First-principles data

Within r²SCAN, Al2Mg4N7SeTa2 in P1, no. 1 (far pair) is found to have a binding energy E_b of the defect pair (negative for attraction) of -0.800 eV.